Calculated properties

Q: What does DFT-PBEsol give for C occupying Si sites at the coincidence-lattice interface of tetragonal WSi₂(110) against N-terminated TiN(111) (one solute per 0.71 nm² of interface, lattice-matched at 4:9 surface cells with a 0.2° twist, mismatch strain of 1.2% and 0.4% taken up by TiN) (remark: not checked against measurements; an idealized interface, with no sites tried inside the TiN)?
A: The E_seg,min (from a substitutional site in bulk WSi₂, negative if bound) is -2.64 eV.